Calculated properties

[GGA-PBEsol] HfPd6Sc [P63/mmc, No. 194], substitutional La impurity at the Sc site (La(Sc)), 1 in every 4 substituted: substitutional energy = 0.71 eV